Calculated properties

crystal & case & functional & remark & result \\
\hline
bare (0001) surface of α-quartz SiO$_2$, capped by siloxane (Si–O–Si) bridges & etch step (*O)2SiF2 + HCl(g) → (*O)SiClF2 + *OH (HCl breaking the Si-O back bond; once the site has reacted with 2 HF), 1.44 nm² surface cell & r2SCAN+rVV10 & charges from the smooth valence density & Bader charge of the reacting Si atom at the transition state 3.23 e; Bader charge of the reacting O atom at the transition state -1.55 e; Bader charge of the reacting Cl atom at the transition state -0.60 e; Bader charge of the reacting H atom at the transition state 0.57 e \\
β-Si$_3$N$_4$(0001) surface with 6.0 Cl atoms and 6.0 NH groups per nm² & etch step (*N)SiCl3 + HCl(g) → *NH + SiCl4(g) (HCl breaking the last Si-N back bond; once the site has reacted with 2 HCl), 1.50 nm² surface cell & r2SCAN+rVV10 & includes the strain of a crowded layer; charges from the smooth valence density & Bader charge of the reacting Si atom at the transition state 2.90 e; Bader charge of the reacting N atom at the transition state -2.12 e; Bader charge of the reacting Cl atom at the transition state -0.55 e; Bader charge of the reacting H atom at the transition state 0.41 e \\